compound & symmetry & system & theory & remark & surface energy σ [J m⁻²] \\
\hline
LaRh2NiGa4 & R-3m, No. 166 & (10-10) surface plane, t_film = 6.0 Å & HSE06 & doubtful: it includes the strain energy of another functional's geometry & 1.54 \\
Mg3RhAg2 & P4/mmm, No. 123 & (110) surface plane, t_film = 11.2 Å & r²SCAN+SOC & - & 1.20 \\
MgZn2S3 & Imm2, No. 44 & (010) surface plane, t_film = 11.6 Å & SevenNet-l3i5 (machine-learned potential) & - & 0.43 \\
SrMgZnGa2 & I-4m2, No. 119 & (100) surface plane, t_film = 8.7 Å & HSE06 & doubtful: it includes the strain energy of another functional's geometry & 0.92 \\
MoPd12 & Im-3 & (001) surface, 3.7 Å film & r2SCAN & - & 1.87 \\
Cs2MnBr6 & Fm-3m, No. 225 & (111) surface plane, t_film = 12.2 Å & r²SCAN+rVV10 & doubtful: it includes the strain energy of another functional's geometry & 0.16 \\
Cd2HgSSe2 & P3m1 & (11-20) surface, 4.3 Å film & PBEsol & - & 0.26 \\
distrontium silicate & Fddd, No. 70 & (001) surface plane, t_film = 12.9 Å & r2SCAN & - & 0.81 \\
La2Pt3NiIn2 & P3m1, No. 156 & (11-20) surface plane, t_film = 9.1 Å & HSE06 & doubtful: it includes the strain energy of another functional's geometry & 1.14 \\
NaMn3O6 & C2/m & (010) surface, 4.2 Å film & r²SCAN+rVV10 & doubtful: it includes the strain energy of another functional's geometry & 1.49 \\
CaLa2Ni4Ga2 & C2/m, No. 12 & (010) surface plane, t_film = 4.1 Å & HSE06 & doubtful: it includes the strain energy of another functional's geometry & 1.09 \\
Zn2Ga2Al3 & C2/m, No. 12 & (100) surface plane, t_film = 22.8 Å & r2SCAN & - & 0.78 \\
WRu2Si & P4/mmm & (110) surface, 8.1 Å film & r2SCAN & - & 2.68 \\
TiWN & I4_1md, No. 109 & (110) surface plane, t_film = 7.4 Å & PET-MAD-S 1.6 (machine-learned potential) & - & 3.27 \\
Ca4Ga2N & I41/amd & (110) surface, 8.4 Å film & HISS & doubtful: it includes the strain energy of another functional's geometry & 0.89 \\
InRhO3 & Pnma, No. 62 & (100) surface plane, t_film = 5.4 Å & HSE06 & - & 1.68 \\
LaAg3Al & I4mm & (100) surface, 4.3 Å film & r²SCAN+SOC & doubtful: it includes the strain energy of another functional's geometry & 1.01 \\
L12 Mn3Sb & Pm-3m, No. 221 & (111) surface plane, t_film = 8.7 Å & MACE-MPA-0 (machine-learned potential) & - & 1.03 \\
Hg2ZnSe3 & P3m1, No. 156 & (11-20) surface plane, t_film = 6.3 Å & PET-MAD-S 1.6 (machine-learned potential) & - & 0.27 \\
LaNiIn & P-62m & (10-10) surface, 12.8 Å film & PBEsol & - & 1.21 \\
MgYPd4Sn2 & R-3m, No. 166 & (10-10) surface plane, t_film = 5.3 Å & r²SCAN+SOC & doubtful: it includes the strain energy of another functional's geometry & 1.11 \\
Co2Ni8Zn & C2/m, No. 12 & (100) surface plane, t_film = 12.2 Å & HISS & doubtful: it includes the strain energy of another functional's geometry & 0.50 \\
LiCl2 & P-1 & (100) surface, 14.0 Å film & r2SCAN & - & 0.15 \\
V4W3 & I4/mmm, No. 139 & (101) surface plane, t_film = 9.1 Å & PET-OMAD-S (machine-learned potential) & - & 3.38 \\
orthorhombic ruthenium diboride & - & (100) surface plane, t_film = 18.5 Å & GAM & doubtful: it includes the strain energy of another functional's geometry & 2.73 \\
Cu2HgGeS3Se & Cm, No. 8 & (010) surface plane, t_film = 3.9 Å & r²SCAN+SOC & doubtful: it includes the strain energy of another functional's geometry & 0.45 \\
FeCoPt2 & Pmmm, No. 47 & (110) surface plane, t_film = 4.3 Å & EAM (force field) & doubtful & 2.44 \\
V5Mo3 & P4/mmm, No. 123 & (110) surface plane, t_film = 8.5 Å & MACE-MPA-0 (machine-learned potential) & - & 2.66 \\
Y2ZnIn & Fm-3m, No. 225 & (110) surface plane, t_film = 7.7 Å & MACE-MPA-0 (machine-learned potential) & - & 0.93 \\
RbCo2Se2 & I4/mmm, No. 139 & (101) surface plane, t_film = 7.4 Å & PBEsol & - & 0.58 \\
SrSnS2 & P21/m & (110) surface, 8.8 Å film & PET-OMat-S (machine-learned potential) & - & 0.27 \\
Co5InAl4 & P4/mmm, No. 123 & (110) surface plane, t_film = 8.0 Å & r2SCAN & - & 2.17 \\